Calculated properties

Au2O4Sr (I4_1/a, #88), neutral vacancy on the Au sublattice, supercell of 28 atoms by optB88-vdW → total magnetic moment per cell 3 μB, largest atomic spin magnetic moment 0.562 μB